First-principles data

Calculations on the elementary step AlClI* + * → AlCl* + I* on Ni2Al3(10-11) with Al termination with rev-vdW-DF2 (remark: this method puts whole depositions too far uphill) yield a reaction energy with each species adsorbed separately of -0.55 eV.
With optB88-vdW//rev-vdW-DF2, we obtain for the reaction Al(N(CH3)2)3* + CuI* → Al(N(CH3)2)3I* + Cu* on Al/Cu-terminated η2-CuAl(001) (axes b < c < a) (remark: this method puts whole depositions too far uphill) a reaction energy with each species adsorbed separately of 0.27 eV.
With PBE0-D3(BJ) on r2SCAN+rVV10 geometries, we obtain for the reaction Mg-O + HF → Mg-F + H-O of one molecule with one Mg-O bond in amorphous phase of CaMgSi2O6 (for cleavage of one typical Mg–O bond of length 2.14 Å, Mg center bound to 4 O, departing O bound to 1 Si and 3 Mg, angles at O of 88°, 116° and 133° to the bond) (remark: the same calculation in r2SCAN+rVV10 missed its lab check on reaction energies; a learned potential made the glass; other bonds change too; the search is unsure in glasses with a metal; the molecule falls apart with no barrier) a Δ_rE relative to the infinitely separated molecule and glass, negative if exoergic of -0.72 eV.
With rev-vdW-DF2//r2SCAN+rVV10, we obtain for the reaction NH2* → NH* + H* (decomposition of an adsorbed fragment; the group's H moves to a surface C atom that is bonded to its site) at two bonded surface atoms (C-NH2 and bare C) on otherwise H-terminated C(110) diamond surface (calculated in a cell of 1.07 square nanometers) (remark: not checked against measurements) a ΔE_rxn (product minus reactant energy) of -0.01 eV.
With rev-vdW-DF2, we obtain for the reaction TiCpCl3* + H* → TiCl3* + CpH* on Si/Ti-terminated C54-TiSi2(131) (axes a < b < c) (remark: this method puts whole depositions too far uphill) a reaction energy with each species adsorbed separately of -0.73 eV.
With RPBE//rev-vdW-DF2, we obtain for NO* dissociation to N* and O* on the Si/Ti-terminated Ti5Si3(0001) surface (remark: not checked against measurements; the program warned about an electronic state; an adsorbed atom has sunk below the surface) a reaction energy with each species adsorbed separately of -5.67 eV.
With RPBE//r2SCAN+rVV10, we obtain for the reaction O-H* + O-Mg(OH)* → (O)2Mg* + H2O (condensation; following O-H* + MgCp2 → O-Mg(C5H5)* + CpH and then O-Mg(C5H5)* + H2O → O-Mg(OH)* + CpH; the grafted Mg is bonded to one O and two OH of the surface) on amorphous SiO2 surface with 4.1 OH groups per square nanometer (calculated in a cell of 1.45 square nanometers) (remark: not checked against measurements; one patch of a glass that a learned potential made; the starting surface has a lower form) an energy of the separated products relative to the initial state of 0.59 eV, a reaction energy to the adsorbed products, before desorption of -0.09 eV and an energy required to desorb the gaseous product of 0.68 eV.
Calculations on CH2C(O)CHC(O)O* → CHC(O)CHC(O)O* + H* on Rh(100) with optB88-vdW//rev-vdW-DF2 (remark: not checked against measurements) yield a reaction energy with each species adsorbed separately of 0.35 eV.
With rev-vdW-DF2//r2SCAN+rVV10, we obtain for the ligand transfer F* + B(OCH3)3 → OCH3* + BF(OCH3)2, which hands OCH3 to a top Hf atom (originally bonded to 5 F and 3 O) on surface-fluorinated monoclinic HfO2(-111) (F coverage: 18.3 atoms/nm²) (simulation cell with a 1.31 nm² cross-section parallel to the surface) (remark: not checked against measurements; other bonds change too; the product has a lower form; the starting site has a lower form; the surface is metastable, as it has a lower form) an E_rxn, isolated reactants to isolated products of 0.07 eV and an energy change on desorption of the gaseous product of 0.26 eV.
With r2SCAN+rVV10//rev-vdW-DF2, we obtain for Si3H8* + F* → SiH3SiH2SiH2* + HF* on Si-terminated tetragonal MoSi2(112) at a precoverage of 14.5 F/nm² (1.24 nm² of surface per periodic cell) (remark: not checked against measurements; the surface itself rearranges; the layer rearranges into a lower form than its reference; an adsorbed state may be short-lived; the layer rearranges into a higher form than its reference, and a lower one may exist; the layer has a lower arrangement that the search missed; may include a further rebuilding of the surface) a reaction energy with each species adsorbed separately of 1.25 eV.
With optB88-vdW//rev-vdW-DF2, we obtain for conversion of the ring species cyclo[C(O)CH2CH2CCHCH2CH2CH]* to cyclo[C(O)CCH2CH2CHCCH2CH2]* with release of H* onto Pt(111) (remark: not checked against measurements) a reaction energy with each species adsorbed separately of 0.04 eV.
Calculations on the splitting of surface-bound SiHCl3 into adsorbed SiHCl2 and one chlorine adatom on the silicon-terminated (112) face of tetragonal WSi2 precovered with 6.4 bromine atoms per square nanometer (1.24 nm² of surface per periodic cell) with r2SCAN+rVV10//rev-vdW-DF2 (remark: not checked against measurements; the surface itself rearranges; the layer rearranges into a higher form than its reference, and a lower one may exist; the layer has a lower arrangement that the search missed) yield a reaction energy with each species adsorbed separately of 0.28 eV.